Computed values

PBE gives willemite-II silicon nitride a total energy with respect to the P63/m structure of 99.38 meV/atom.
PBE gives germanium nitride in I-43d a total energy with respect to the P63/m structure of 58.37 meV/atom.